{"compound": "GaB2As2Sb", "space_group": "Imm2", "system": "biaxial ε∥ = +0.5%, (100) plane", "method": "r2SCAN meta-GGA", "average volume per atom [Å3/atom]": 18.0}
{"compound": "PtFePdNi", "space_group": "P2/m", "method": "r2SCAN meta-GGA", "remark": "without LO-TO splitting", "ω_max(Γ) [cm-1]": 257}
{"compound": "ScV2B6", "space_group": "P6_3/mmc", "method": "RPA@r2SCAN", "ΔEf [eV atom⁻¹]": -0.79}
{"compound": "A15 V3Co", "system": "+3% axial strain in the [110] direction", "method": "HSE06 hybrid DFT", "calculated E_gap [eV]": 0.00}